{"compound": "LaRuBiO6 (lanthanum ruthenium bismuth oxide)", "space_group": "No. 149", "method": "DFT-HSE06", "remark": "doubtful", "hole mass (harmonic mean over directions) [m_e]": 2.096}
{"compound": "MgThBr6 (magnesium thorium bromide)", "space_group": "No. 12", "method": "TASK", "hole mass (harmonic mean over directions) [m_e]": 1.741}
{"compound": "BiSb5WO12", "space_group": "No. 1", "method": "DFT-PBEsol", "hole mass (harmonic mean over directions) [m_e]": 1.036, "shear modulus (Hill average) [GPa]": 21.02, "Young's modulus (Hill average) [GPa]": 53.41, "highest zone-centre vibration of the computed cell [cm⁻¹]": 836.3, "energy of mixing from Bi6WO12 and Sb6WO12 in the R-3 structure [meV/atom]": -1.566, "Poisson's ratio (Hill average)": 0.271}
{"compound": "Sr2AlAsO6", "space_group": "No. 225", "method": "DFT-HSE06", "remark": "doubtful", "hole mass (harmonic mean over directions) [m_e]": 0.938}
{"compound": "SrZrSi2O7", "space_group": "Cmcm", "method": "DFT-PBEsol", "hole mass (harmonic mean over directions) [m_e]": 3.719, "shear modulus (Hill average) [GPa]": 37.99, "Young's modulus (Hill average) [GPa]": 100.3, "Poisson's ratio (Hill average)": 0.320, "longitudinal speed of sound in a polycrystal [km/s]": 5.972}
{"compound": "Rb3K3Te2F2", "space_group": "Fmmm", "method": "DFT (LDA)", "hole mass (harmonic mean over directions) [m_e]": 0.576, "energy of mixing from Rb3TeF and K3TeF in the Pm-3m structure [meV/atom]": 10.13}
{"compound": "Sc2SiO5", "space_group": "No. 141", "method": "DFT-r2SCAN", "hole mass (harmonic mean over directions) [m_e]": 1.737}
{"compound": "BePbCd2S4 (beryllium lead cadmium sulfide)", "space_group": "No. 121", "method": "DFT-r2SCAN", "hole mass (harmonic mean over directions) [m_e]": 0.508, "highest zone-centre vibration of the computed cell [cm⁻¹]": 480.6}
{"compound": "MgZn3Ge2O8", "space_group": "No. 166", "method": "HLE16", "hole mass (harmonic mean over directions) [m_e]": 1.518}
{"compound": "LiN3 (lithium nitride)", "space_group": "No. 166", "method": "SCAN+rVV10", "remark": "doubtful", "hole mass (harmonic mean over directions) [m_e]": 1.889}
{"compound": "Cs2Zn2SnTe4", "space_group": "C2/m", "method": "r²SCAN+SOC", "hole mass (harmonic mean over directions) [m_e]": 0.816}
{"compound": "GaSeBr", "space_group": "P21/m", "method": "DFT (LDA)", "hole mass (harmonic mean over directions) [m_e]": 0.618}
{"compound": "AlInO2Cl2", "space_group": "No. 25", "method": "rVV10", "hole mass (harmonic mean over directions) [m_e]": 1.537, "shear modulus (Hill average) [GPa]": 27.12, "Young's modulus (Hill average) [GPa]": 67.27, "Poisson's ratio (Hill average)": 0.240}
{"compound": "KRbTe (potassium rubidium telluride)", "space_group": "No. 216", "method": "r²SCAN+rVV10", "remark": "doubtful", "hole mass (harmonic mean over directions) [m_e]": 2.509}
{"compound": "CsK2Na2H5 (cesium potassium sodium hydride)", "space_group": "No. 12", "method": "SOGGA", "hole mass (harmonic mean over directions) [m_e]": 1.401}
{"compound": "Sr3Ca3As4P2", "space_group": "P-62m", "method": "DFT-r2SCAN", "hole mass (harmonic mean over directions) [m_e]": 0.541, "highest zone-centre vibration of the computed cell [cm⁻¹]": 352.5, "energy of mixing from Ca3As2P and Sr3As2P in the P-62m structure [meV/atom]": 11.39}
{"compound": "In4AlAs5", "space_group": "I-4m2", "method": "HLE17", "remark": "doubtful: the gap is so narrow that the bands may be inverted", "hole mass (harmonic mean over directions) [m_e]": 0.052}
{"compound": "Mg2AlBiO6 (magnesium aluminum bismuth oxide)", "space_group": "No. 146", "method": "AM05", "remark": "doubtful", "hole mass (harmonic mean over directions) [m_e]": 2.229}
{"compound": "Tl3BiSe3 (thallium bismuth selenide)", "space_group": "No. 160", "method": "DFT-PBEsol", "hole mass (harmonic mean over directions) [m_e]": 0.275, "shear modulus (Hill average) [GPa]": 8.50, "Young's modulus (Hill average) [GPa]": 22.70, "elastic constant C11 [GPa]": 38.51, "elastic constant C12 [GPa]": 13.60}
{"compound": "NaHSe", "space_group": "P21/m", "method": "DFT-PBEsol", "hole mass (harmonic mean over directions) [m_e]": 0.563, "shear modulus (Hill average) [GPa]": 7.06, "Young's modulus (Hill average) [GPa]": 18.95, "Poisson's ratio (Hill average)": 0.343, "longitudinal speed of sound in a polycrystal [km/s]": 3.124}
{"compound": "Ta2S5 (tantalum sulfide)", "space_group": "No. 15", "method": "r²SCAN+D3(BJ)-ATM", "hole mass (harmonic mean over directions) [m_e]": 0.405}
{"compound": "Te2As2S", "space_group": "No. 166", "method": "DFT (LDA)", "remark": "doubtful", "hole mass (harmonic mean over directions) [m_e]": 0.335}
{"compound": "In2MnZnF6", "space_group": "Fm-3m", "method": "DFT-r2SCAN", "remark": "doubtful", "hole mass (harmonic mean over directions) [m_e]": 2.003}
{"compound": "ZrSi5C6", "space_group": "R3", "method": "DFT-PBEsol", "hole mass (harmonic mean over directions) [m_e]": 0.981, "shear modulus (Hill average) [GPa]": 126.0, "Young's modulus (Hill average) [GPa]": 312.9, "elastic constant C11 [GPa]": 390.0, "elastic constant C12 [GPa]": 154.6}